DFT results

LAK + Boltzmann transport with a constant mean free path run on beta-MgAgSb in No. 129, DFT-r2SCAN optimised crystal structure (remark: the same calculation in r2SCAN missed its lab check) finished: Hall carrier density at 295 K from the absolute value of the average Hall coefficient = 0.771 ×10²² cm⁻³, μ_H(295 K) per nm of mean free path = 1.37 cm2/V·s
HSE06 + Boltzmann transport with a constant mean free path run on Sc3PbB in No. 221, DFT-r2SCAN optimised crystal structure (remark: the same calculation in r2SCAN missed its lab check; the mean Hall coefficient's sign depends on the scattering that is assumed) finished: Hall carrier density at 295 K from the absolute value of the average Hall coefficient = 3.58 ×10²² cm⁻³, μ_H(295 K) per nm of mean free path = 0.183 cm2/V·s
LAK + Boltzmann transport with a constant mean free path run on Zr3Ga5 in No. 63, r²SCAN geometry, b < a < c setting (remark: the same calculation in r2SCAN missed its lab check) finished: Hall carrier density at 295 K from the absolute value of the average Hall coefficient = 0.998 ×10²² cm⁻³, μ_H(295 K) per nm of mean free path = 2.73 cm2/V·s
r2SCAN+SOC + Boltzmann transport with a constant mean free path run on Ir2ZnB2 in No. 139, DFT-r2SCAN optimised crystal structure (remark: the same calculation in r2SCAN missed its lab check; so anisotropic that a polycrystal's value can lie far from the mean) finished: Hall carrier density at 295 K from the absolute value of the average Hall coefficient = 0.301 ×10²² cm⁻³, μ_H(295 K) per nm of mean free path = 4.67 cm2/V·s
LAK + Boltzmann transport with a constant mean free path run on BaNi2Ge2 in No. 139, DFT-r2SCAN optimised crystal structure (remark: the same calculation in r2SCAN missed its lab check; so anisotropic that a polycrystal's value can lie far from the mean) finished: Hall carrier density at 295 K from the absolute value of the average Hall coefficient = 4.72 ×10²² cm⁻³, μ_H(295 K) per nm of mean free path = 0.973 cm2/V·s
PBEsol + Boltzmann transport with a constant mean free path run on Mo3Se4 in R-3, r2SCAN structure (remark: the same calculation in r2SCAN missed its lab check) finished: Hall carrier density at 295 K from the absolute value of the average Hall coefficient = 0.815 ×10²² cm⁻³, μ_H(295 K) per nm of mean free path = 1.22 cm2/V·s
HSE06 + Boltzmann transport with a constant mean free path run on CsCl-type ScAl, DFT-r2SCAN optimised crystal structure (remark: the same calculation in r2SCAN missed its lab check) finished: Hall carrier density at 295 K from the absolute value of the average Hall coefficient = 8.02 ×10²² cm⁻³, μ_H(295 K) per nm of mean free path = 0.398 cm2/V·s
LAK + Boltzmann transport with a constant mean free path run on B2 TiBe, DFT-r2SCAN optimised crystal structure (remark: the same calculation in r2SCAN missed its lab check) finished: Hall carrier density at 295 K from the absolute value of the average Hall coefficient = 0.476 ×10²² cm⁻³, μ_H(295 K) per nm of mean free path = 4.49 cm2/V·s
LAK + Boltzmann transport with a constant mean free path run on LaPdSb in No. 194, DFT-r2SCAN optimised crystal structure (remark: the same calculation in r2SCAN missed its lab check; without dispersion, so weakly bound layers or chains may lie too far apart; so anisotropic that a polycrystal's value can lie far from the mean) finished: Hall carrier density at 295 K from the absolute value of the average Hall coefficient = 0.770 ×10²² cm⁻³, μ_H(295 K) per nm of mean free path = 0.597 cm2/V·s
r2SCAN+SOC + Boltzmann transport with a constant mean free path run on Zr5AgSb3 in P63/mcm, r2SCAN structure (remark: the same calculation in r2SCAN missed its lab check; so anisotropic that a polycrystal's value can lie far from the mean) finished: Hall carrier density at 295 K from the absolute value of the average Hall coefficient = 0.569 ×10²² cm⁻³, μ_H(295 K) per nm of mean free path = 4.16 cm2/V·s
LAK + Boltzmann transport with a constant mean free path run on La4C2Cl5 in No. 71, r²SCAN geometry, a < b < c setting (remark: the same calculation in r2SCAN missed its lab check; without dispersion, so weakly bound layers or chains may lie too far apart; may not be converged; so anisotropic that a polycrystal's value can lie far from the mean; numerically unsure, as it hardly conducts in one direction) finished: Hall carrier density at 295 K from the absolute value of the average Hall coefficient = 0.637 ×10²² cm⁻³
LAK + Boltzmann transport with a constant mean free path run on CaRh3B2 in No. 191, DFT-r2SCAN optimised crystal structure (remark: the same calculation in r2SCAN missed its lab check) finished: Hall carrier density at 295 K from the absolute value of the average Hall coefficient = 9.90 ×10²² cm⁻³, μ_H(295 K) per nm of mean free path = 0.272 cm2/V·s
LAK + Boltzmann transport with a constant mean free path run on NbGa3 in No. 139, DFT-r2SCAN optimised crystal structure (remark: the same calculation in r2SCAN missed its lab check) finished: Hall carrier density at 295 K from the absolute value of the average Hall coefficient = 0.846 ×10²² cm⁻³, μ_H(295 K) per nm of mean free path = 1.30 cm2/V·s
LAK + Boltzmann transport with a constant mean free path run on anti-CdI2-type Ti2O, DFT-r2SCAN optimised crystal structure (remark: the same calculation in r2SCAN missed its lab check) finished: Hall carrier density at 295 K from the absolute value of the average Hall coefficient = 2.51 ×10²² cm⁻³, μ_H(295 K) per nm of mean free path = 1.54 cm2/V·s
r2SCAN+SOC + Boltzmann transport with a constant mean free path run on Li2Sb in No. 190, DFT-r2SCAN optimised crystal structure (remark: the same calculation in r2SCAN missed its lab check; may not be converged; so anisotropic that a polycrystal's value can lie far from the mean) finished: Hall carrier density at 295 K from the absolute value of the average Hall coefficient = 0.0855 ×10²² cm⁻³
r2SCAN+SOC + Boltzmann transport with a constant mean free path run on Zr5GeSb3 in No. 193, DFT-r2SCAN optimised crystal structure (remark: the same calculation in r2SCAN missed its lab check) finished: Hall carrier density at 295 K from the absolute value of the average Hall coefficient = 0.493 ×10²² cm⁻³, μ_H(295 K) per nm of mean free path = 4.84 cm2/V·s